[PET-OMat-S (machine-learned potential)] Zn3SiGe2P6 (space group C2): formation energy from the elements = -0.23 eV atom⁻¹
[DFT-HSE06] rhombohedral Mg3Ba3AsP2H3 (space group R3, rhombohedral): formation energy from the elements = -0.92 eV atom⁻¹
[rev-vdW-DF2] Sr2SbAs5 (space group Cm) (remark: doubtful: it includes the strain energy of another functional's geometry): formation energy from the elements = -0.54 eV atom⁻¹
[optB88-vdW] monoclinic Sn7Ge6PbSi2 (space group Pm, monoclinic) (remark: doubtful: it includes the strain energy of another functional's geometry): formation energy from the elements = 0.12 eV atom⁻¹
[PET-OMat-S (machine-learned potential)] Be2Cd2SeTe3 (space group Amm2): formation energy from the elements = -0.41 eV atom⁻¹
[DFT-PBEsol] monoclinic BiSn6Au3Sb2 (space group C2/m, monoclinic): formation energy from the elements = -0.09 eV atom⁻¹
[AM05] hexagonal InTi4C2Se (space group P-6m2, hexagonal): formation energy from the elements = -0.94 eV atom⁻¹
[DFT-HSE06] Hf3Te (space group Pm-3n) (remark: doubtful: it includes the strain energy of another functional's geometry): formation energy from the elements = -0.20 eV atom⁻¹
[rSCAN] tetragonal Mn2B (dimanganese boride) (space group I4/mcm, tetragonal) (remark: doubtful: it includes the strain energy of another functional's geometry): formation energy from the elements = -0.15 eV atom⁻¹; vs experiment: formation enthalpy -91.6 kJ/mol, or -0.316 eV/atom (tetragonal, 298 K)
[DFT-HSE06] rhombohedral Ti3C2 (space group R-3c, rhombohedral): formation energy from the elements = -0.80 eV atom⁻¹
[PET-OMAD-S (machine-learned potential)] tetragonal MgCaPH (space group P4/nmm, tetragonal): formation energy from the elements = -0.79 eV atom⁻¹
[rVV10] orthorhombic Sn3CuO4 (space group Amm2, orthorhombic): formation energy from the elements = -1.19 eV atom⁻¹